1. W2MoSe6 in P3m1: r2SCAN+rVV10 and r2SCAN strongest infrared line wavenumber 287 cm-1, infrared intensity I_IR of the strongest IR-active phonon 85.2 km/mol, total IR intensity 149 km/mol, max. polar LO freq. 355 cm-1
2. LaMg2Pd in Cmcm: DFT-r2SCAN intraband plasma frequency Ω_p 3.2 eV, Fermi velocity v_F (rms) 0.40 ×10⁶ m/s, density of states at the Fermi level for both spins 0.57 per eV per atom, total e–ph coupling constant 0.40, electron-phonon coupling parameter for transport 0.42, λ_tr-weighted median phonon energy 9.7 meV